Task: estimate the HSE06+D3 result for Zn2ScO2N (No. 164).
Answer: net magnetic moment μ 0.00 μB per atom

Task: estimate the PBE result for Ba2CaLaSi2 (No. 115).
Answer: net magnetic moment μ 0.00 μB per atom

Q: What does PBE give for La2Rh (No. 140)?
A: The net magnetic moment μ is 0.00 μB per atom.

Q: What does r2SCAN give for zircon scandium vanadate?
A: The net magnetic moment μ is 0.00 μB per atom.